Calculated properties

transition state in the aqueous oxidation of the Ge-Si bond of Ge(SiH3)3-SiH3 (a cluster model of SiGe) by H2O2 with HCl, 3 further explicit waters, etchant at 1 mol/L, its parts already together, one-step oxidation; at this point: Ge-O forms, Si-O forms, Ge-Si breaks, O-O breaks and H transfer
functional: ωB97M-V/SMD//B3LYP-D4
WBI(Ge–Si_leaving): 0.76
IAO charge on the central Ge atom: -0.26 e
net atomic charge of the leaving Si from IAO population analysis: 0.56 e
Wiberg bond index of the forming Ge–O bond: 0.16

the transition state in the aqueous cleavage of the Ge-Si bond of Ge(SiH3)(OH)2-SiH3 (a cluster model of SiGe) by HF, 1 further explicit water, etchant at 1 mol/L, direct path with no adduct; at this point: Ge-F forms, Ge-Si breaks and H transfer
functional: ωB97M-V/SMD//B3LYP-D4
WBI(Ge–Si_leaving): 0.36
IAO charge on the central Ge atom: 1.12 e
net atomic charge of the leaving Si from IAO population analysis: 0.52 e
Wiberg bond index of the forming Ge–F bond: 0.09

first intermediate in the aqueous oxidation of the Ge-Si bond of GeH2(SiH3)-SiH3 (a cluster model of SiGe) by HO2⁻, 4 further explicit waters, etchant at 1 mol/L, multistep oxidation; at this point: with the bond whole
functional: ωB97M-V/SMD//B3LYP-D4
WBI(Ge–Si_leaving): 0.90
IAO charge on the central Ge atom: -0.01 e
net atomic charge of the leaving Si from IAO population analysis: 0.58 e